{"formula": "Nb on W's site beside O on Se's site in free-standing monolayer 2H-WSe2", "xc": "r2SCAN+rVV10", "remark": "a lower bound, as the guest's own compounds aren't counted; not checked against measurements", "neutral defect formation energy under W-rich conditions (Nb referenced to bcc Nb, O to O2 gas) [eV]": -3.74, "neutral defect formation energy under Se-rich conditions (Nb referenced to bcc Nb, O to O2 gas) [eV]": -4.55}
{"formula": "tungsten occupying one molybdenum site in a single layer of 2H-MoS2 in vacuum with both in-plane lattice constants expanded by 4%", "xc": "r2SCAN+rVV10", "remark": "a lower bound, as the guest's own compounds aren't counted; not checked against measurements", "ΔEf, neutral charge state, Mo-rich, W supplied by bcc W [eV]": 0.21, "ΔEf, neutral charge state, S-rich, W supplied by bcc W [eV]": -2.42}
{"formula": "Pb on Sn's site in free-standing monolayer 1T-SnSe2", "xc": "HSE06 hybrid DFT", "remark": "a lower bound, as the guest's own compounds aren't counted; not checked against measurements", "neutral defect formation energy (Sn-rich, Pb from fcc Pb) [eV]": 1.15, "neutral defect formation energy (Se-rich, Pb from fcc Pb) [eV]": -0.07}
{"formula": "antimony atom replacing sulfur in a free-standing 1T-PtS2 monolayer", "xc": "r2SCAN+rVV10", "remark": "not checked against measurements", "neutral-defect formation energy with μ_Sb from solid Sb and μ_S from α-S [eV]": 1.36}
{"formula": "niobium atom replacing tin in a free-standing 1T-SnS2 monolayer", "xc": "rev-vdW-DF2", "remark": "a lower bound, as the guest's own compounds aren't counted; not checked against measurements", "ΔEf, neutral charge state, Sn-rich, Nb supplied by bcc Nb [eV]": -1.17, "ΔEf, neutral charge state, S-rich, Nb supplied by bcc Nb [eV]": -2.27}
{"formula": "free-standing TiS3 monolayer with an Au adatom", "xc": "r2SCAN+rVV10", "remark": "depends on the cell's size; a carrier spreads over the cell; not checked against measurements", "E_f(q = 0), μ_Au = μ(fcc Au) [eV]": 2.04}
{"formula": "adatom of Al on free-standing puckered monolayer GeS", "xc": "r2SCAN+rVV10", "remark": "the same atoms are lower as another defect; not checked against measurements", "E_f(q = 0), μ_Al = μ(fcc Al) [eV]": 1.83}
{"formula": "Si_B next to an adsorbed H atom in freestanding single-layer h-BN", "xc": "HSE06 hybrid DFT", "remark": "depends on the cell's size; a lower bound, as the guest's own compounds aren't counted; not checked against measurements", "formation energy when neutral (B-rich, with Si from diamond-structure Si and H from H2 gas) [eV]": 1.29, "formation energy when neutral (N-rich, with Si from diamond-structure Si and H from H2 gas) [eV]": -1.38}
{"formula": "Si-for-S substitution in a freestanding monolayer of GaS", "xc": "r2SCAN+rVV10", "remark": "a lower bound, as the guest's own compounds aren't counted; not checked against measurements", "neutral defect formation energy (Ga-rich, Si from diamond-structure Si) [eV]": 2.13, "neutral defect formation energy (S-rich, Si from diamond-structure Si) [eV]": 3.59}
{"formula": "Co_Mo with an adjacent Se vacancy in freestanding single-layer 2H-MoSe2", "xc": "rev-vdW-DF2", "remark": "not checked against measurements", "formation energy when neutral (from hcp Co, bcc Mo and solid Se) [eV]": 4.35}
{"formula": "aluminum atom replacing sulfur in a free-standing 1T-HfS2 monolayer", "xc": "rev-vdW-DF2", "remark": "depends on the cell's size; a lower bound, as the guest's own compounds aren't counted; not checked against measurements", "neutral defect formation energy (Hf-rich, Al from fcc Al) [eV]": 1.83, "neutral defect formation energy (S-rich, Al from fcc Al) [eV]": 4.18}
{"formula": "Ti on W's site in free-standing monolayer WS2 (2H) under 2% biaxial compression", "xc": "r2SCAN+rVV10", "remark": "a lower bound, as the guest's own compounds aren't counted; not checked against measurements", "W-rich formation energy for charge state q = 0, with titanium supplied from its hcp metal [eV]": -0.22, "S-rich formation energy for charge state q = 0, with titanium supplied from its hcp metal [eV]": -2.73}